VZrInAl in P4mm; DFT-PBEsol; volume 17.6 Å³ per atom
LaOs2Zn2C in P4/mmm; DFT (LDA); density of states within about 0.2 eV of the Fermi level 0.528 states/eV per atom